{"formula": "CsCl-type HfIr", "xc": "r2SCAN", "atomic volume [A^3/atom]": 17.4}
{"formula": "LiCaBN2", "sg": "P4/nmm", "xc": "r2SCAN+rVV10", "atomic volume [A^3/atom]": 12.4}